Computed values

Ir<sub>2</sub>(SO<sub>4</sub>)<sub>3</sub> [R-3] / r2SCAN shifted to the HSE06 gap / n<sub>⊥c</sub> (λ = 589 nm): 1.93 / refractive index n<sub>c</sub> at 589 nm: 1.91